Computed values

| compound | system | theory | remark | result |
|---|---|---|---|---|
| gas-phase oxidative addition Rh(EtCp) + CH3OH → RhH(CH3O)(EtCp) | - | r2SCAN-D4//ωB97X-D3(BJ) | the same calculation in ωB97M-V missed its lab check on activation energies | 298 K activation enthalpy for the singlet channel measured from the separated-reactant asymptote -48.7 kJ/mol |
| gas-phase abstraction reaction of Ga(C₂H₅)₃ with NH₂ to give Ga(CH₃CH)(C₂H₅)₂ and NH₃ | - | PW6B95-D3(BJ)//ωB97X-D3(BJ) | the same calculation in ωB97M-V missed its lab check on activation energies | doublet TS enthalpy relative to isolated reactants (T = 298 K) -18.3 kJ/mol |
| gas-phase proton-transfer reaction Ni(CH₂CHCH₂)₂ + HI → Ni(CH₂CHCH₂)I + CH₃CHCH₂ | - | PW6B95-D3(BJ)//ωB97X-D3(BJ) | the same calculation in ωB97M-V missed its lab check on activation energies | 298 K activation enthalpy for the singlet channel measured from the separated-reactant asymptote 11.5 kJ/mol |
| reaction Rh(acac) + HF → RhH(acac)F in the gas phase | acac: acetylacetonate | ωB97M-V//ωB97X-D3(BJ) | this method missed its lab check on activation energies; a ground state's spin is unsure | enthalpic barrier at 298 K from infinitely separated reactants along the triplet reaction path 62.0 kJ/mol |
| gas-phase proton-transfer reaction WCl₅ + H₂O₂ → W(OOH)Cl₄ + HCl | - | r2SCAN-D4//ωB97X-D3(BJ) | the same calculation in ωB97M-V missed its lab check on activation energies; strong spin-orbit coupling is left out | doublet TS enthalpy relative to isolated reactants (T = 298 K) -13.1 kJ/mol |
| gas-phase proton-transfer reaction In(CH₃)₂F + HF → In(CH₃)F₂ + CH₄ | - | ωB97M-V//ωB97X-D3(BJ) | this method missed its lab check on activation energies | 298 K activation enthalpy for the singlet channel measured from the separated-reactant asymptote 28.1 kJ/mol |
| gas-phase abstraction Ni(tmeda)Cl₂ + Cl → Ni(CH₃N(CH₃)CH₂CHN(CH₃)CH₃)Cl₂ + HCl | tmeda: tetramethylethylenediamine | PBE0-D3(BJ)//ωB97X-D3(BJ) | the same calculation in ωB97M-V missed its lab check on activation energies; spin-contaminated; part of the path wasn't followed, so the barrier may be higher | doublet TS enthalpy relative to isolated reactants (T = 298 K) -56.6 kJ/mol |
| gas-phase conversion of NiCl₂ to Ni(SiHCl₂)Cl via silylation by SiH₂Cl₂ with release of HCl | - | PBE0-D3(BJ)//ωB97X-D3(BJ) | not checked against measurements; the saddle lies below the separated products | enthalpic barrier at 298 K from infinitely separated reactants along the triplet reaction path 87.2 kJ/mol |
| the gas-phase protolysis NbCp(CO)4 + HI → NbI(CO)4 + CpH | - | r2SCAN-D4//ωB97X-D3(BJ) | the same calculation in ωB97M-V missed its lab check on activation energies | 298 K activation enthalpy for the singlet channel measured from the separated-reactant asymptote 106.5 kJ/mol |
| the gas-phase protolysis Ti(CH3)Cl3 + H2O2 → Ti(CH3)(OOH)Cl2 + HCl | - | PBE0-D3(BJ)//ωB97X-D3(BJ) | the same calculation in ωB97M-V missed its lab check on activation energies | 298 K activation enthalpy for the singlet channel measured from the separated-reactant asymptote 19.0 kJ/mol |
| gas-phase proton-transfer reaction Nb(CH₃O)Cl₄ + CH₃OH → Nb(CH₃O)₂Cl₃ + HCl | - | PBE0-D3(BJ)//ωB97X-D3(BJ) | the same calculation in ωB97M-V missed its lab check on activation energies | 298 K activation enthalpy for the singlet channel measured from the separated-reactant asymptote -9.5 kJ/mol |
| gas-phase insertion Ti(CH3)2Cp2 + SiCl2 → Ti(SiCl2CH3)(CH3)Cp2 | - | PBE0-D3(BJ)//ωB97X-D3(BJ) | the same calculation in ωB97M-V missed its lab check on activation energies | 298 K activation enthalpy for the singlet channel measured from the separated-reactant asymptote -19.4 kJ/mol |
| ligand-exchange reaction SiH₂(CH₃)[N(CH₃)₂] + BH₃ → SiH₃N(CH₃)₂ + BH₂CH₃ in the gas phase | - | CCSD(T)//ωB97X-D3(BJ) | not checked against measurements | 298 K activation enthalpy for the singlet channel measured from the separated-reactant asymptote 33.7 kJ/mol |
| gas-phase protolysis Ir(EtCp)(CO)2 + HCl → IrCl(CO)2 + EtCpH | EtCpH: 1-ethylcyclopentadiene | PW6B95-D3(BJ)//ωB97X-D3(BJ) | the same calculation in ωB97M-V missed its lab check on activation energies; a lower saddle may exist | 298 K activation enthalpy for the singlet channel measured from the separated-reactant asymptote 114.3 kJ/mol |
| homogeneous gas reaction of CoCl₂ with N₂O yielding CoOCl₂ and N₂ by transfer of an oxygen atom | - | ωB97M-V//ωB97X-D3(BJ) | this method missed its lab check on activation energies; a far lower saddle may exist | transition-state enthalpy relative to the free reactants at 298 K for the quartet pathway 148.9 kJ/mol |
| gas-phase oxidative addition Ru(Me-amd)2(CO) + N2H4 → Ru(Me-amd)2(NH2)2(CO) | Me-amd: N,N'-dimethylacetamidinate | r2SCAN-D4//ωB97X-D3(BJ) | the same calculation in ωB97M-V missed its lab check on activation energies; spin-contaminated | 298 K activation enthalpy for the singlet channel measured from the separated-reactant asymptote 103.9 kJ/mol |
| the gas-phase protolysis Si(CH3)4 + HI → SiI(CH3)3 + CH4 | - | ωB97M-V//ωB97X-D3(BJ) | this method missed its lab check on activation energies | 298 K activation enthalpy for the singlet channel measured from the separated-reactant asymptote 133.1 kJ/mol |
| MoO₂Cl₂ + H₂S → MoO(OH)(SH)Cl₂ (addition, gas phase) | - | PBE0-D3(BJ)//ωB97X-D3(BJ) | not checked against measurements | 298 K activation enthalpy for the singlet channel measured from the separated-reactant asymptote 69.9 kJ/mol |
| gas-phase abstraction Al(CH₃CH(CH₃)O)(CH₃)₂ + CF₃ → Al(CH₃C(CH₃)O)(CH₃)₂ + CHF₃ | - | PW6B95-D3(BJ)//ωB97X-D3(BJ) | the same calculation in ωB97M-V missed its lab check on activation energies | doublet TS enthalpy relative to isolated reactants (T = 298 K) -2.6 kJ/mol |
| the gas-phase protolysis MoBr4 + N2H4 → Mo(NH2NH)Br3 + HBr | - | PW6B95-D3(BJ)//ωB97X-D3(BJ) | the same calculation in ωB97M-V missed its lab check on activation energies; the saddle lies below the separated products | enthalpic barrier at 298 K from infinitely separated reactants along the triplet reaction path -10.7 kJ/mol |
| protolysis of Al(CH₃CH(CH₃)O)(CH₃)₂ by HI in the gas phase, giving Al(CH₃CH(CH₃)O)(CH₃)I and CH₄ | - | CCSD(T)//ωB97X-D3(BJ) | the same calculation in ωB97M-V missed its lab check on activation energies; its basis overbinds saddles with such heavy atoms, so the barrier is probably too low | 298 K activation enthalpy for the singlet channel measured from the separated-reactant asymptote 15.1 kJ/mol |
| the gas-phase ligand exchange BBr3 + SiH2I2 → BBr2I + SiH2BrI | - | PBE0-D3(BJ)//ωB97X-D3(BJ) | not checked against measurements | 298 K activation enthalpy for the singlet channel measured from the separated-reactant asymptote 94.6 kJ/mol |
| vapor-phase ligand metathesis of Sn(CH₃)₄ with Zn(C₂H₅)₂ giving Sn(C₂H₅)(CH₃)₃ and Zn(C₂H₅)(CH₃) | - | r2SCAN-D4//ωB97X-D3(BJ) | not checked against measurements | 298 K activation enthalpy for the singlet channel measured from the separated-reactant asymptote 111.3 kJ/mol |
| gas-phase conversion of ZnCl₂ to Zn(SiCl₃)Cl via silylation by Si₂Cl₆ with release of SiCl₄ | - | ωB97M-V//ωB97X-D3(BJ) | not checked against measurements | 298 K activation enthalpy for the singlet channel measured from the separated-reactant asymptote 147.8 kJ/mol |